Crystal & Theory & Remark & Reaction free energy ΔG(T = 400 °C, pi = 1 bar for each gas) [eV] \\
\hline
reaction Mo(PF3)6(g) + 9 H2(g) + 6 NH3(g) → Mo(s) + 3 N2(g) + 6 PH3(g) + 18 HF(g) & RPBE//rev-vdW-DF2 & this method missed its lab check, putting depositions too far uphill & -0.44 \\